* RuCuBi2O6 (space group #14): r²SCAN slope of E_g versus pressure 5.0 meV/GPa, calculated dE_g/d ln V -0.55 eV, calculated direct-gap volume deformation potential a_V -1.51 eV, normalized volume derivative of the magnetic moment, (V/M)(dM/dV) 0.11, bulk modulus under hydrostatic loading 110 GPa
* ScMgNaCl6 (space group #163): r2SCAN+rVV10 slope of E_g versus pressure -28.5 meV/GPa, calculated dE_g/d ln V 0.76 eV, calculated direct-gap volume deformation potential a_V 0.03 eV, bulk modulus under hydrostatic loading 26.7 GPa
* PdMg2F8 (space group #12): r²SCAN slope of E_g versus pressure 23.2 meV/GPa, calculated dE_g/d ln V -1.82 eV, calculated direct-gap volume deformation potential a_V -1.23 eV, bulk modulus under hydrostatic loading 78.4 GPa
* AuYBaSe2S (space group #63): r2SCAN+rVV10 slope of E_g versus pressure -26.4 meV/GPa, calculated dE_g/d ln V 1.53 eV, bulk modulus under hydrostatic loading 57.8 GPa